Calculated properties

Compound & Symmetry & observed & Theory & DMC atomization energy per atom [eV atom⁻¹] \\
\hline
stishovite (SiO2) & P42/mnm & cohesive energy 1809.7 kJ/mol (stishovite, 298 K, enthalpy of atomisation from thermochemical data) & diffusion Monte Carlo on cohesion (with LDA's fixed nodes) & 6.33 \\
Al1 Ca1 I1 O6 & No. 149 & - & diffusion Monte Carlo on cohesion (with LDA's fixed nodes) & 4.53 \\
MgTe & F-43m & MgTe (phase not stated): cohesive energy 2.86 eV per atom (heats of formation) & diffusion Monte Carlo on cohesion (with LDA's fixed nodes) & 3.10 \\
low-cristobalite AlPO4 & C2221 & - & diffusion Monte Carlo on cohesion (with LDA's fixed nodes) & 5.92 \\
I2 O1 Si1 & No. 33 & - & diffusion Monte Carlo on cohesion (with LDA's fixed nodes) & 3.94 \\
Al1 Be2 Li1 P2 Se1 & No. 173 & - & diffusion Monte Carlo on cohesion (with LDA's fixed nodes) & 3.72 \\
Be19 N10 O2 Si1 & No. 194 & - & diffusion Monte Carlo on cohesion (with LDA's fixed nodes) & 4.91 \\
Br2 Ca2 Te1 & No. 164 & - & diffusion Monte Carlo on cohesion (with LDA's fixed nodes) & 4.00 \\
magnesium acetylide & No. 136 & - & diffusion Monte Carlo on cohesion (with LDA's fixed nodes) & 5.30 \\
BiI3-type arsenic(III) iodide & - & cohesive energy 1.76 eV per atom (heats of formation) & diffusion Monte Carlo on cohesion (with LDA's fixed nodes) & 1.87 \\
Cs2 Sb2 Si1 & No. 72 & - & diffusion Monte Carlo on cohesion (with LDA's fixed nodes) & 2.73 \\
Br2 Ca1 O6 & No. 147 & - & diffusion Monte Carlo on cohesion (with LDA's fixed nodes) & 2.93 \\
Ba2 Si1 Te4 & No. 11 & - & diffusion Monte Carlo on cohesion (with LDA's fixed nodes) & 3.89 \\
Sr3As2 & R-3c & - & diffusion Monte Carlo on cohesion (with LDA's fixed nodes) & 3.38 \\
T2-MgAl$_{2}$C$_{2}$ & - & - & diffusion Monte Carlo on cohesion (with LDA's fixed nodes) & 4.93 \\
Al1 Ga1 O3 & No. 148 & - & diffusion Monte Carlo on cohesion (with LDA's fixed nodes) & 5.79 \\
Ba3 Se5 Si1 & No. 140 & - & diffusion Monte Carlo on cohesion (with LDA's fixed nodes) & 4.42 \\
SbO(PO4) & C2/c & - & diffusion Monte Carlo on cohesion (with LDA's fixed nodes) & 4.82 \\
Ca1 Mg15 Si8 & No. 216 & - & diffusion Monte Carlo on cohesion (with LDA's fixed nodes) & 2.74 \\
Cs3SiTe3 & C2/m & - & diffusion Monte Carlo on cohesion (with LDA's fixed nodes) & 3.06 \\
kesterite copper zinc silicon sulfide & - & - & diffusion Monte Carlo on cohesion (with LDA's fixed nodes) & 3.60 \\
B2 F3 O3 Sb1 & No. 4 & - & diffusion Monte Carlo on cohesion (with LDA's fixed nodes) & 5.40 \\
rock-salt BaO & Fm-3m & cohesive energy 983 kJ/mol (298.15 K, enthalpy of atomisation at 298 K) & diffusion Monte Carlo on cohesion (with LDA's fixed nodes) & 5.04 \\
rhombohedral B4C & R-3m & cohesive energy 3020 kJ/mol & diffusion Monte Carlo on cohesion (with LDA's fixed nodes) & 6.36 \\
Cs4 I2 O1 & No. 139 & - & diffusion Monte Carlo on cohesion (with LDA's fixed nodes) & 2.73 \\
Cs20 I14 P6 S1 & No. 147 & - & diffusion Monte Carlo on cohesion (with LDA's fixed nodes) & 2.82 \\
orthorhombic Ca$_{3}$AsN & - & - & diffusion Monte Carlo on cohesion (with LDA's fixed nodes) & 3.84 \\
wurtzite-derived Mg$_{2}$SbN$_{3}$ & - & - & diffusion Monte Carlo on cohesion (with LDA's fixed nodes) & 3.96 \\
B3 N1 O3 & No. 194 & - & diffusion Monte Carlo on cohesion (with LDA's fixed nodes) & 6.62 \\
ordered Cs$_{2}$Te$_{0.5}$S$_{0.5}$ & No. 123 & - & diffusion Monte Carlo on cohesion (with LDA's fixed nodes) & 2.64 \\
beryllium fluoride & No. 122 & BeF2 (phase not stated): cohesive energy 5.13 eV per atom (heats of formation) & diffusion Monte Carlo on cohesion (with LDA's fixed nodes) & 5.29 \\
B2 Be15 C6 Si1 & No. 115 & - & diffusion Monte Carlo on cohesion (with LDA's fixed nodes) & 4.87 \\